Computed values

[DFT (PBE)] cobalt boride CoB (Pnma), (001) slab, film 7.8 angstroms in thickness: γ_surf = 3.09 J m⁻²
[r2SCAN meta-GGA] molybdenum boride MoB (I41/amd), (110) slab, film 5.5 angstroms in thickness (remark: doubtful: it includes the strain energy of another functional's geometry): γ_surf = 2.88 J m⁻²
[DFT-LDA] tetragonal LaC2(110) slab (I4/mmm), film 5.6 angstroms in thickness (remark: doubtful: it includes the strain energy of another functional's geometry): γ_surf = 0.78 J m⁻²
[DFT (PBE)] Cs2SnI6 (Fm-3m), (111) surface, 20.0 Å film (remark: doubtful: it includes the strain energy of another functional's geometry): γ_surf = 0.04 J m⁻²
[WC] molybdenum thallium selenide Mo3TlSe3 (P63/m), (0001) slab, film 8.9 angstroms in thickness (remark: doubtful: it includes the strain energy of another functional's geometry): γ_surf = 1.14 J m⁻²
[r2SCAN meta-GGA] sodium tantalum nitride NaTaN2 (R-3m), (11-20) slab, film 6.2 angstroms in thickness: γ_surf = 1.51 J m⁻²
[DFT (PBE)] Hf-Pd-Bi compound HfPdBi (I4mm), (110) slab, film 14.3 angstroms in thickness: γ_surf = 0.98 J m⁻²
[DFT-LDA] SnGeTe2(11-20) slab (C2/m), film 8.6 angstroms in thickness (remark: doubtful: it includes the strain energy of another functional's geometry): γ_surf = 0.46 J m⁻²